Compound & Case & Theory & Remark & Lowest spin population (Hirshfeld) on an individual amido ligand & max Hirshfeld ρ$_{spin}$ (one NH2 ligand) \\
\hline
gaseous GeF(NH2)2 & name: diamidofluorogermanium & ωB97X-D3(BJ) & - & 0.11 & 0.18 \\
gaseous ZrCp(NH2)3⁻ & doublet, anion of: triamido(cyclopentadienyl)zirconium & ωB97X-D3(BJ) & more diffuse functions might bind the anion more; the ion is at best metastable & 0.01 & 0.06 \\